Ca3SiO5 (P63mc); r2SCAN; elastic stiffness constant C11 211 GPa; elastic stiffness constant C12 82.0 GPa; elastic stiffness constant C13 61.1 GPa; elastic stiffness constant C33 141 GPa; elastic stiffness constant C44 49.5 GPa
O₆RhSr₂Y (P2₁/c); r2SCAN; elastic stiffness constant C44 60.7 GPa; elastic stiffness constant C55 53.3 GPa; elastic stiffness constant C66 77.7 GPa; elastic stiffness constant C15 -4.5 GPa; elastic stiffness constant C25 0.1 GPa; elastic stiffness constant C35 2.1 GPa
ordered TiTa₀.₅Nb₀.₅ (F4̄3m); r2SCAN; elastic stiffness constant C11 186 GPa; elastic stiffness constant C12 121 GPa; elastic stiffness constant C44 26.9 GPa
Al₄PtRhSc₂ (Amm2); r2SCAN; elastic stiffness constant C11 156 GPa; elastic stiffness constant C12 108 GPa; elastic stiffness constant C13 78.6 GPa; elastic stiffness constant C22 202 GPa; elastic stiffness constant C23 81.6 GPa; elastic stiffness constant C33 190 GPa
MnV(P2O7)2 (P1); r2SCAN+U; elastic stiffness constant C24 -5.4 GPa; elastic stiffness constant C25 -2.2 GPa; elastic stiffness constant C26 16.9 GPa; elastic stiffness constant C34 -15.2 GPa; elastic stiffness constant C35 -5.6 GPa; elastic stiffness constant C36 22.3 GPa
CoO₆TeTi (P3̄1c); r2SCAN+U; elastic stiffness constant C11 300 GPa; elastic stiffness constant C12 154 GPa; elastic stiffness constant C13 75.7 GPa; elastic stiffness constant C33 174 GPa; elastic stiffness constant C44 51.1 GPa; elastic stiffness constant C15 -7.9 GPa
Ag₂AuS₄Si (I4̄2m); r2SCAN; elastic stiffness constant C11 84.9 GPa; elastic stiffness constant C12 65.5 GPa; elastic stiffness constant C13 59.2 GPa; elastic stiffness constant C33 84.3 GPa; elastic stiffness constant C44 17.7 GPa; elastic stiffness constant C66 31.8 GPa
Hf2MnSi2 (C2/m); r2SCAN; elastic stiffness constant C11 242 GPa; elastic stiffness constant C12 86.3 GPa; elastic stiffness constant C13 82.2 GPa; elastic stiffness constant C22 197 GPa; elastic stiffness constant C23 103 GPa; elastic stiffness constant C33 297 GPa